{"compound": "Zr₆SiGe₅", "space_group": "C2", "method": "PET-OMAD-S (machine-learned potential)", "transverse acoustic velocity v_T in polycrystalline form [km s⁻¹]": 3.187, "elastic Debye temperature θ_D [K]": 401.2}